Compound; Space group; Case; Method; Remark; Combined contribution of all aluminum atoms to the net spin magnetisation [electrons]; Combined contribution of all molybdenum atoms to the net spin magnetisation [electrons]; Combined contribution of all nitrogen atoms to the net spin magnetisation [electrons]
wurtzite aluminum nitride; P63mc, No. 186; Mo substituting for Al, charge 0, spin 1/2, about Cs symmetry; r2SCAN on HSE06 geometries; the ground state is unsure; 0.05; 0.78; 0.17